Computed values

uncovered amorphous InGaZnO4, band of the antisymmetric C-H stretch of CH3 bonded to two Zn (the lower in wavenumber of 2 such; one mode per cell) at the reacting site after the step AlMe2* → AlMe* + Me* (earlier: AlMe3 monomer dissociates at its bond to Me), 1.2 nm² per periodic cell by DFT (PBEsol) (remark: not checked against measurements; one small patch, and a learned potential made the glass; the product may have lower forms; rough, from few k-points) → infrared intensity (per cell, summed over both in-plane directions) 7.3 km/mol
α-cristobalite SiO2(101) slab bearing 4.9 single silanols (≡Si-OH) per square nanometer of surface, band of the O-H stretch of hydrogen-bonded OH bonded to Si (one mode per cell) at the reacting site before the step O-Hf(OMe)3* → O-HfH(OMe)2* + H2C=O (earlier: Hf(OMe)4 monomer binds at O-H and loses OMe as MeOH), 1.6 nm² per periodic cell by DFT (PBEsol) (remark: not checked against measurements; rough, from few k-points) → infrared intensity (per cell, summed over both in-plane directions) 1300 km/mol
Si(111) surface with all other sites capped by H, band of the symmetric B-H stretch of BH2 bonded to Si (one mode per cell) at the reacting site after the step BH3(g) → BH2* + H* (at two neighbouring top atoms (bare Si and bare Si)), 1.2 nm² per periodic cell by r2SCAN+rVV10 (remark: not checked against measurements; the product may have lower forms) → infrared intensity (per cell, field normal to the surface) 28 km/mol
hydroxylated α-Al2O3(0001), with 15.3 bridging OH per nm², band of the Al-O stretch of OH bonded to two Al and Ru (one mode per cell) at the reacting site after the step O-H* + RuCp2 → O-Ru(C5H5)* + CpH, 1.4 nm² cell by DFT (PBEsol) (remark: not checked against measurements; the product may have lower forms; less sure, as it couples to atoms that were held) → infrared intensity (per cell, field normal to the surface) 54 km/mol
β-Si3N4(0001) with surface densities of 6.0 nm⁻² for NH2 and 6.0 nm⁻² for NH, band of the antisymmetric N-H stretch of NH2 bonded to Hf (2 modes per cell) at the reacting site after the step N-Hf(NH2)(NEtMe)2* + NH3 → N-Hf(NH2)2(NEtMe)* + HNEtMe (earlier: Hf(NEtMe)4 binds at N-H and loses NEtMe as HNEtMe, then NH3 replaces the grafted group's NEtMe with NH2, releasing HNEtMe), 1.5 nm² per periodic cell by DFT (PBEsol) (remark: not checked against measurements; the product may have lower forms; rough, from few k-points) → infrared intensity (per cell, summed over both in-plane directions) 5.1 km/mol